Computed values

At the PBEsol level, Sc2Nb3Mn9Al (Imma) shows a formation energy per atom of -0.17 eV atom⁻¹. At the r²SCAN+rVV10 level, MnPt2AsF3 (Pc) shows a volume per atom of 14.8 Å^3/atom. At the r2SCAN level, the Hf4FeC3P2 (10-1) surface (P2_1/m) shows a work function Φ of 4.16 eV. At the r²SCAN+rVV10 level, CuMgMnPtSe4 (P3m1) (remark: the magnetic order is undecided) shows a net spin moment of 0.50 μB per atom. According to r²SCAN+rVV10, AlCrO4F (Pnnm) has a net spin moment of 0.00 μB per atom. According to r2SCAN, ScAlCO (R-3m) has a density of 3.58 g/cm^3, an energy relative to competing phases of 15 meV/atom and a cohesive energy of 6.43 eV atom⁻¹. According to PBEsol, Zr5C4Sb (P63/mmc) has a shear modulus of 119 GPa and a Young's modulus of elasticity of 296 GPa. At the r2SCAN level, the HfCo3 (01-18) surface (R-3m) shows a surface formation energy of 2.41 J m⁻². At the r2SCAN level, Sr3BiO5 (P-1) shows a calculated minimum direct band gap of 1.57 eV. According to r²SCAN+rVV10, Zn3Sb2P4 (P2) has a density of 4.50 g/cm^3, an energy relative to competing phases of 48 meV/atom and a cohesive energy of 2.94 eV atom⁻¹. According to r2SCAN, Hf13Pd5Ag2 (P4/mmm) has a formation energy per atom of -0.38 eV atom⁻¹. According to r²SCAN+rVV10, Fe2PdS4 (Cmmm) has a formation energy per atom of -0.45 eV atom⁻¹.